Relaxed structures from a DFT study of interstitial Ru at the Frank partial of interstitial type in Si (Fd-3m)

They can include metastable forms and reference structures, such as a clean host or a free molecule. Learned potentials proposed many of the starting structures, and made any amorphous part.

The defect in the dipole's cell (RuSi624), relaxed in r2SCAN:
625
Lattice="20.0514 -20.3168 -0.0005 20.2121 20.3168 -0.0013 0 0 15.3992" pbc="T T T"
Si 25.359 -12.41 0.014
Si 25.372 -10.071 0.046
Si 18.655 -9.757 0.015
Si 14.126 -9.151 0.004
Si 20.902 -9.016 0.032
Si 14.14 -6.761 0.04
Si 25.567 6.839 0.011
Si 18.805 9.027 0.039
Si 21.054 9.776 0.014
Si 14.337 12.395 0.025
Si 16.612 12.965 -0.001
Si 27.657 -9.55 0.086
Si 27.65 -7.175 0.092
Si 20.922 -6.667 0.066
Si 29.923 -6.629 0.081
Si 23.199 -5.989 0.08
Si 16.375 -5.894 0.06
Si 29.94 -4.257 0.094
Si 23.237 -3.614 0.112
Si 16.388 -3.515 0.108
Si 25.521 -2.92 0.13
Si 11.804 -2.806 0.117
Si 18.667 -2.739 0.111
Si 21.059 2.753 0.111
Si 27.917 2.826 0.094
Si 23.345 3.534 0.102
Si 16.468 3.602 0.127
Si 23.347 5.921 0.054
Si 16.509 5.978 0.091
Si 9.784 6.548 0.123
Si 18.788 6.673 0.07
Si 12.05 7.127 0.107
Si 12.047 9.505 0.086
Si 14.328 10.05 0.055
Si 25.484 -0.494 0.214
Si 18.713 -0.365 0.168
Si 20.984 0.377 0.154
Si 14.179 2.89 0.157
Si 9.762 4.154 0.171
Si 27.722 0.262 0.35
Si 14.185 0.472 0.268
Si 11.92 -0.294 0.421
Si 31.336 1.392 1.385
Si 8.289 -1.334 1.474
Si 6.001 -1.134 1.606
Si 5.945 1.126 1.663
Si 33.618 1.188 1.656
Si 19.686 -19.141 1.791
Si 6.382 -4.758 1.847
Si 8.502 -3.627 1.843
Si 35.757 -1.915 1.794
Si 33.638 -1.07 1.784
Si 3.834 1.955 1.755
Si 37.741 1.986 1.787
Si 31.21 3.698 1.829
Si 33.33 4.81 1.847
Si 22.115 16.016 1.846
Si 22.04 18.358 1.763
Si 19.883 19.164 1.802
Si 24.119 -16.064 1.876
Si 17.555 -15.99 1.853
Si 19.752 -15.208 1.865
Si 26.446 -13.262 1.94
Si 13.102 -13.179 1.869
Si 19.751 -12.879 1.902
Si 15.282 -12.216 1.89
Si 21.985 -12.16 1.919
Si 15.284 -9.859 1.925
Si 10.823 -9.552 1.895
Si 17.511 -9.014 1.944
Si 10.861 -7.176 1.887
Si 33.324 -4.728 1.898
Si 35.61 -4.226 1.876
Si 6.364 4.732 1.899
Si 26.728 6.119 1.927
Si 28.886 7.225 1.901
Si 22.204 9.038 1.942
Si 28.905 9.606 1.893
Si 24.43 9.903 1.921
Si 17.697 12.173 1.933
Si 24.431 12.259 1.889
Si 19.934 12.893 1.904
Si 26.615 13.235 1.87
Si 13.248 13.259 1.945
Si 19.92 15.226 1.87
Si 28.746 -10.458 2.017
Si 22.002 -9.829 1.955
Si 24.277 -9.217 1.973
Si 31.005 -7.527 2.011
Si 24.288 -6.863 2.001
Si 17.524 -6.653 1.981
Si 26.565 -6.265 2.019
Si 12.986 -6.02 1.97
Si 19.785 -5.887 1.995
Si 26.591 -3.877 2.037
Si 12.973 -3.586 2.032
Si 19.816 -3.522 2.032
Si 28.885 -3.33 2.019
Si 22.103 -2.803 2.044
Si 15.236 -2.732 2.042
Si 24.506 2.751 2.039
Si 19.904 3.531 2.034
Si 26.743 3.71 1.953
Si 19.932 5.897 1.997
Si 13.119 6.198 2.037
Si 22.194 6.675 1.977
Si 15.399 6.824 2.013
Si 8.7 7.482 2.032
Si 15.416 9.189 1.982
Si 17.687 9.832 1.962
Si 10.963 10.418 2.012
Si 22.11 -0.418 2.084
Si 24.366 0.339 2.108
Si 17.585 0.423 2.11
Si 17.613 2.799 2.055
Si 10.8 3.15 2.13
Si 13.081 3.793 2.073
Si 28.721 -0.962 2.213
Si 15.315 -0.338 2.168
Si 10.878 0.715 2.424
Si 30.659 0.009 3.064
Si 8.823 -0.067 3.336
Si 5.018 -1.92 3.552
Si 7.148 1.595 3.58
Si 20.737 -18.34 3.7
Si 32.373 -1.542 3.694
Si 2.861 -1.155 3.663
Si 36.74 -1.116 3.73
Si 2.824 1.157 3.675
Si 36.695 1.193 3.704
Si 34.517 1.953 3.657
Si 18.842 18.371 3.732
Si 20.828 -16 3.787
Si 23.046 -15.268 3.803
Si 16.466 -15.221 3.779
Si 23.079 -12.956 3.842
Si 16.431 -12.903 3.817
Si 18.642 -12.105 3.831
Si 11.996 -10.16 3.824
Si 9.713 -6.528 3.805
Si 5.174 -4.208 3.761
Si 9.728 -4.139 3.79
Si 32.231 -3.864 3.81
Si 7.449 3.878 3.82
Si 34.509 4.256 3.781
Si 30.12 6.701 3.828
Si 32.208 7.82 3.808
Si 25.592 9.198 3.849
Si 27.756 10.259 3.82
Si 21.049 12.12 3.829
Si 27.791 12.625 3.798
Si 23.26 12.932 3.81
Si 16.61 15.317 3.823
Si 23.217 15.252 3.773
Si 18.834 16.026 3.79
Si 25.36 -12.407 3.866
Si 25.374 -10.066 3.898
Si 18.644 -9.769 3.868
Si 27.659 -9.546 3.939
Si 14.149 -9.126 3.857
Si 20.889 -9.035 3.884
Si 27.653 -7.169 3.945
Si 14.151 -6.745 3.893
Si 20.903 -6.692 3.919
Si 29.921 -6.609 3.947
Si 23.175 -6.033 3.933
Si 16.384 -5.885 3.913
Si 23.344 3.536 3.949
Si 28.044 3.457 3.895
Si 30.204 4.373 3.852
Si 23.352 5.92 3.904
Si 16.507 5.979 3.94
Si 18.786 6.673 3.919
Si 25.584 6.807 3.881
Si 18.804 9.027 3.885
Si 12.046 9.509 3.938
Si 21.052 9.778 3.864
Si 14.326 10.057 3.904
Si 14.33 12.404 3.873
Si 16.599 12.991 3.855
Si 29.936 -4.231 3.964
Si 23.201 -3.677 3.966
Si 16.395 -3.509 3.96
Si 25.47 -3.012 3.98
Si 11.804 -2.807 3.968
Si 18.673 -2.735 3.965
Si 18.728 -0.363 4.028
Si 21.008 0.378 4.021
Si 21.062 2.752 3.961
Si 14.177 2.891 4.008
Si 16.466 3.603 3.978
Si 9.764 4.156 4.021
Si 9.785 6.551 3.973
Si 12.051 7.13 3.958
Si 25.325 -0.63 4.058
Si 14.182 0.472 4.121
Si 27.592 -0.371 4.157
Si 11.918 -0.294 4.273
Si 29.014 1.416 4.287
Si 8.287 -1.335 5.324
Ru 30.961 0.808 5.363
Si 5.999 -1.133 5.454
Si 5.942 1.128 5.51
Si 33.293 1.394 5.538
Si 19.714 -19.138 5.616
Si 35.616 -1.814 5.639
Si 3.83 1.955 5.598
Si 37.777 1.991 5.603
Si 22.059 18.356 5.594
Si 19.91 19.169 5.621
Si 24.118 -16.065 5.725
Si 17.557 -15.984 5.702
Si 19.755 -15.201 5.716
Si 13.088 -13.237 5.729
Si 15.266 -12.239 5.748
Si 10.824 -9.549 5.748
Si 10.862 -7.175 5.742
Si 6.382 -4.759 5.693
Si 33.303 -4.721 5.746
Si 35.567 -4.153 5.729
Si 8.501 -3.628 5.692
Si 33.431 -0.934 5.674
Si 31.26 3.255 5.67
Si 6.364 4.732 5.749
Si 33.26 4.733 5.703
Si 28.883 7.243 5.747
Si 24.431 12.26 5.737
Si 19.933 12.893 5.749
Si 26.616 13.233 5.717
Si 19.92 15.226 5.712
Si 22.116 16.016 5.691
Si 26.446 -13.261 5.79
Si 19.759 -12.87 5.752
Si 21.995 -12.148 5.77
Si 15.279 -9.876 5.78
Si 22.018 -9.812 5.806
Si 24.297 -9.191 5.827
Si 17.506 -9.02 5.798
Si 17.523 -6.656 5.835
Si 12.986 -6.019 5.821
Si 19.786 -5.887 5.849
Si 19.932 5.897 5.845
Si 26.738 6.114 5.833
Si 22.195 6.675 5.825
Si 22.204 9.038 5.79
Si 15.415 9.189 5.829
Si 28.904 9.617 5.751
Si 17.687 9.827 5.805
Si 24.429 9.904 5.771
Si 17.698 12.166 5.769
Si 13.242 13.264 5.795
Si 28.745 -10.458 5.869
Si 31 -7.523 5.868
Si 24.324 -6.827 5.855
Si 26.612 -6.21 5.874
Si 26.681 -3.797 5.896
Si 12.973 -3.586 5.884
Si 19.821 -3.52 5.886
Si 29 -3.2 5.944
Si 22.112 -2.799 5.896
Si 15.236 -2.732 5.893
Si 24.537 2.749 5.855
Si 17.614 2.799 5.904
Si 19.905 3.532 5.882
Si 26.785 3.699 5.889
Si 13.08 3.794 5.923
Si 13.118 6.199 5.887
Si 15.397 6.825 5.862
Si 8.7 7.482 5.883
Si 10.962 10.42 5.866
Si 29.064 -0.755 6.013
Si 22.151 -0.414 5.957
Si 15.314 -0.338 6.018
Si 24.43 0.338 6.003
Si 17.584 0.423 5.959
Si 10.799 3.151 5.98
Si 10.875 0.715 6.274
Si 8.819 -0.067 7.186
Si 5.015 -1.921 7.4
Si 7.143 1.595 7.429
Si 34.581 1.972 7.406
Si 20.737 -18.34 7.543
Si 2.857 -1.154 7.507
Si 36.772 -1.117 7.527
Si 31.034 0.242 7.534
Si 2.824 1.157 7.521
Si 36.743 1.195 7.504
Si 18.867 18.369 7.532
Si 20.829 -15.999 7.635
Si 16.472 -15.211 7.635
Si 5.174 -4.209 7.608
Si 9.726 -4.137 7.641
Si 30.089 4.098 7.582
Si 34.514 4.267 7.618
Si 30.044 6.515 7.63
Si 32.146 7.727 7.648
Si 27.788 12.634 7.65
Si 16.615 15.308 7.636
Si 23.216 15.252 7.62
Si 18.837 16.026 7.628
Si 23.048 -15.267 7.652
Si 23.082 -12.955 7.691
Si 16.444 -12.892 7.667
Si 25.362 -12.404 7.716
Si 18.655 -12.091 7.681
Si 11.968 -10.224 7.669
Si 25.378 -10.063 7.749
Si 18.661 -9.752 7.718
Si 14.127 -9.157 7.706
Si 20.909 -9.009 7.733
Si 14.141 -6.765 7.742
Si 9.711 -6.524 7.656
Si 32.251 -3.926 7.71
Si 32.46 -1.623 7.691
Si 7.448 3.877 7.67
Si 23.353 5.917 7.749
Si 25.574 6.833 7.745
Si 18.804 9.027 7.731
Si 25.585 9.216 7.707
Si 21.052 9.777 7.711
Si 27.75 10.273 7.67
Si 21.048 12.119 7.675
Si 14.333 12.4 7.717
Si 23.26 12.931 7.658
Si 16.603 12.985 7.682
Si 27.663 -9.54 7.79
Si 27.66 -7.161 7.8
Si 20.936 -6.658 7.767
Si 29.928 -6.607 7.816
Si 23.218 -5.975 7.781
Si 16.376 -5.895 7.763
Si 23.271 -3.599 7.81
Si 16.39 -3.516 7.81
Si 25.571 -2.91 7.824
Si 11.802 -2.806 7.818
Si 18.67 -2.738 7.814
Si 21.072 2.751 7.802
Si 27.994 2.821 7.771
Si 23.363 3.528 7.779
Si 16.466 3.603 7.826
Si 16.507 5.979 7.789
Si 9.784 6.551 7.823
Si 18.786 6.673 7.766
Si 12.05 7.13 7.809
Si 12.046 9.51 7.79
Si 14.327 10.054 7.751
Si 29.947 -4.226 7.853
Si 25.656 -0.498 7.905
Si 18.725 -0.365 7.875
Si 21.004 0.377 7.866
Si 14.177 2.89 7.857
Si 9.763 4.156 7.871
Si 27.982 0.274 7.952
Si 14.18 0.472 7.97
Si 11.915 -0.294 8.123
Si 8.282 -1.333 9.175
Si 5.993 -1.133 9.304
Si 5.938 1.127 9.359
Si 33.764 1.162 9.382
Si 31.498 1.473 9.432
Si 3.826 1.954 9.447
Si 37.774 1.993 9.442
Si 22.047 18.359 9.435
Si 19.71 -19.14 9.458
Si 6.379 -4.754 9.544
Si 8.499 -3.625 9.542
Si 35.866 -1.947 9.491
Si 33.772 -1.104 9.515
Si 22.114 16.019 9.536
Si 19.892 19.165 9.46
Si 24.118 -16.065 9.573
Si 17.562 -15.983 9.552
Si 19.759 -15.2 9.565
Si 26.447 -13.261 9.64
Si 13.102 -13.168 9.582
Si 19.762 -12.869 9.602
Si 15.284 -12.208 9.596
Si 21.996 -12.146 9.619
Si 15.287 -9.855 9.629
Si 10.818 -9.566 9.59
Si 17.516 -9.007 9.645
Si 10.86 -7.186 9.587
Si 33.345 -4.756 9.624
Si 35.631 -4.246 9.588
Si 31.219 3.756 9.587
Si 6.364 4.732 9.598
Si 33.347 4.832 9.566
Si 26.747 6.047 9.645
Si 28.874 7.195 9.559
Si 22.202 9.037 9.638
Si 28.905 9.585 9.577
Si 24.424 9.911 9.626
Si 17.698 12.17 9.611
Si 24.426 12.266 9.591
Si 19.934 12.893 9.596
Si 26.611 13.239 9.568
Si 19.921 15.225 9.556
Si 28.748 -10.456 9.719
Si 22.019 -9.811 9.655
Si 24.295 -9.189 9.675
Si 31.01 -7.523 9.727
Si 24.318 -6.826 9.705
Si 17.532 -6.647 9.682
Si 26.6 -6.216 9.726
Si 12.982 -6.025 9.669
Si 19.796 -5.877 9.695
Si 12.971 -3.59 9.731
Si 19.832 -3.513 9.73
Si 22.126 -2.788 9.737
Si 15.233 -2.734 9.741
Si 24.516 2.746 9.711
Si 19.909 3.531 9.725
Si 26.777 3.601 9.679
Si 19.931 5.897 9.692
Si 13.119 6.195 9.735
Si 22.195 6.671 9.671
Si 15.398 6.824 9.71
Si 8.7 7.483 9.733
Si 15.416 9.188 9.677
Si 17.687 9.83 9.651
Si 10.965 10.419 9.721
Si 13.259 13.238 9.655
Si 26.644 -3.808 9.753
Si 28.924 -3.173 9.795
Si 22.184 -0.41 9.773
Si 24.476 0.345 9.796
Si 17.581 0.423 9.805
Si 17.616 2.799 9.75
Si 10.798 3.149 9.83
Si 13.08 3.791 9.772
Si 15.312 -0.34 9.866
Si 28.876 -0.721 10.064
Si 10.87 0.714 10.125
Si 8.812 -0.066 11.038
Si 30.873 0.045 11.111
Si 5.005 -1.918 11.25
Si 7.134 1.593 11.282
Si 34.694 1.968 11.331
Si 20.731 -18.343 11.392
Si 32.554 -1.593 11.408
Si 2.844 -1.157 11.357
Si 36.844 -1.135 11.416
Si 2.819 1.156 11.371
Si 36.833 1.18 11.389
Si 18.923 18.358 11.415
Si 20.832 -16.001 11.484
Si 23.05 -15.268 11.501
Si 16.485 -15.209 11.486
Si 23.084 -12.955 11.54
Si 16.446 -12.89 11.517
Si 18.658 -12.091 11.531
Si 11.963 -10.211 11.521
Si 9.709 -6.531 11.501
Si 5.171 -4.206 11.459
Si 9.725 -4.141 11.488
Si 32.255 -3.885 11.533
Si 7.446 3.874 11.52
Si 29.965 4.216 11.511
Si 34.532 4.258 11.484
Si 29.991 6.597 11.511
Si 32.133 7.745 11.505
Si 25.591 9.187 11.542
Si 27.753 10.252 11.504
Si 21.047 12.119 11.525
Si 27.788 12.62 11.49
Si 23.254 12.94 11.507
Si 16.618 12.957 11.547
Si 16.647 15.271 11.513
Si 23.212 15.259 11.469
Si 18.858 16.015 11.488
Si 25.363 -12.402 11.564
Si 25.379 -10.059 11.597
Si 18.66 -9.752 11.567
Si 27.665 -9.537 11.638
Si 14.126 -9.151 11.555
Si 20.908 -9.009 11.582
Si 27.661 -7.155 11.648
Si 14.141 -6.761 11.59
Si 20.932 -6.658 11.617
Si 23.211 -5.975 11.631
Si 16.378 -5.893 11.61
Si 27.914 2.839 11.639
Si 23.346 3.528 11.633
Si 23.35 5.912 11.596
Si 16.508 5.979 11.638
Si 18.786 6.674 11.615
Si 25.585 6.789 11.57
Si 18.803 9.028 11.58
Si 12.05 9.497 11.636
Si 21.051 9.776 11.56
Si 14.331 10.043 11.606
Si 14.344 12.385 11.578
Si 29.925 -6.578 11.656
Si 29.942 -4.179 11.693
Si 23.257 -3.598 11.663
Si 16.392 -3.514 11.656
Si 25.544 -2.894 11.682
Si 11.801 -2.809 11.666
Si 18.674 -2.736 11.658
Si 18.735 -0.364 11.711
Si 21.019 0.377 11.693
Si 21.064 2.752 11.652
Si 14.179 2.89 11.706
Si 16.468 3.603 11.674
Si 9.761 4.152 11.72
Si 9.784 6.547 11.672
Si 12.051 7.121 11.657
Si 25.542 -0.468 11.778
Si 14.179 0.471 11.817
Si 27.8 0.305 11.9
Si 11.915 -0.296 11.971
Si 8.274 -1.336 13.023
Si 31.386 1.372 13.028
Si 5.983 -1.133 13.157
Si 5.928 1.127 13.213
Si 33.672 1.163 13.205
Si 19.743 -19.143 13.33
Si 35.832 -1.941 13.337
Si 33.728 -1.098 13.337
Si 3.813 1.95 13.304
Si 37.816 1.991 13.326
Si 22.066 18.356 13.307
Si 19.918 19.163 13.342
Si 24.116 -16.069 13.424
Si 17.574 -15.984 13.403
Si 19.767 -15.201 13.415
Si 13.093 -13.186 13.423
Si 15.276 -12.217 13.443
Si 10.816 -9.554 13.444
Si 10.859 -7.178 13.437
Si 6.379 -4.761 13.391
Si 35.623 -4.244 13.43
Si 8.498 -3.628 13.39
Si 31.201 3.672 13.391
Si 6.362 4.729 13.447
Si 33.318 4.806 13.406
Si 28.842 7.246 13.44
Si 28.891 9.62 13.441
Si 24.426 12.265 13.43
Si 26.615 13.229 13.413
Si 19.932 15.22 13.417
Si 22.123 16.016 13.396
Si 26.445 -13.265 13.488
Si 19.764 -12.87 13.451
Si 21.997 -12.148 13.468
Si 15.282 -9.861 13.476
Si 22.017 -9.814 13.504
Si 24.292 -9.194 13.523
Si 17.51 -9.012 13.494
Si 17.525 -6.652 13.531
Si 12.983 -6.021 13.518
Si 19.787 -5.883 13.544
Si 33.333 -4.743 13.456
Si 19.931 5.899 13.543
Si 26.732 6.061 13.508
Si 22.196 6.672 13.521
Si 22.203 9.037 13.487
Si 15.419 9.183 13.533
Si 17.691 9.82 13.508
Si 24.425 9.91 13.457
Si 17.706 12.156 13.476
Si 19.939 12.888 13.452
Si 13.255 13.247 13.498
Si 28.746 -10.462 13.565
Si 31.01 -7.536 13.554
Si 24.311 -6.831 13.552
Si 26.592 -6.221 13.573
Si 26.626 -3.813 13.597
Si 12.972 -3.587 13.58
Si 19.819 -3.519 13.58
Si 28.903 -3.174 13.642
Si 22.106 -2.793 13.589
Si 15.236 -2.733 13.589
Si 22.128 -0.414 13.635
Si 17.586 0.423 13.647
Si 24.487 2.747 13.575
Si 17.616 2.8 13.601
Si 19.908 3.532 13.578
Si 26.746 3.612 13.56
Si 13.081 3.79 13.623
Si 13.12 6.194 13.586
Si 15.399 6.82 13.563
Si 8.698 7.478 13.581
Si 10.965 10.41 13.557
Si 15.316 -0.339 13.71
Si 24.389 0.346 13.668
Si 10.799 3.148 13.679
Si 28.803 -0.722 13.913
Si 10.874 0.712 13.973
Si 30.833 0.092 14.846
Si 8.816 -0.068 14.883
Si 5.01 -1.923 15.11
Si 7.141 1.594 15.127
Si 32.484 -1.576 15.228
Si 2.851 -1.157 15.227
Si 2.818 1.155 15.239
Si 36.782 1.181 15.228
Si 34.632 1.959 15.158
Si 20.729 -18.345 15.271
Si 20.831 -16.004 15.339
Si 16.48 -15.214 15.327
Si 5.176 -4.212 15.311
Si 9.726 -4.137 15.338
Si 36.8 -1.132 15.271
Si 29.98 4.196 15.331
Si 34.526 4.254 15.319
Si 30.004 6.587 15.345
Si 32.138 7.745 15.348
Si 27.788 12.632 15.348
Si 23.218 15.251 15.326
Si 18.85 16.018 15.337
Si 18.89 18.362 15.272
Si 23.048 -15.272 15.352
Si 23.079 -12.96 15.391
Si 16.444 -12.894 15.362
Si 18.654 -12.096 15.377
Si 11.965 -10.211 15.368
Si 9.711 -6.523 15.352
Si 32.241 -3.88 15.368
Si 7.447 3.876 15.369
Si 25.582 9.22 15.385
Si 27.751 10.27 15.37
Si 21.05 12.118 15.381
Si 23.261 12.929 15.36
Si 16.637 15.28 15.361
